First-principles data

| Crystal | System | Functional | Remark | Nuclear quadrupole coupling constant C_Q of ¹⁷O [MHz] |
|---|---|---|---|---|
| low-density non-crystalline InGaZnO4 (mass density 5.24 g/cm³) | O atom (bonded to 2 In and 1 Zn at 1.86 to 2.06 Å), defect-free, quenched sample 1 | r2SCAN with semicore states | such values missed their lab check; a learned potential made the glass | 3.04 |